## ordered RhGe0.75Si0.25 in Pm, #6, lead dopant on a germanium site (Pb_Ge) (site 3 of 3), site fraction 1/12
r2SCAN+SOC results
electronic density of states near the Fermi level (within about 0.4 eV): 0.419 states/eV per atom